Task: estimate the PET-MAD-S 1.6 (machine-learned potential) result for ordered Na₀.₅Li₀.₅N₃ (No. 10).
Answer: ΔE_mix vs. C2/m LiN₃ and C2/m NaN₃ 15.05 meV atom⁻¹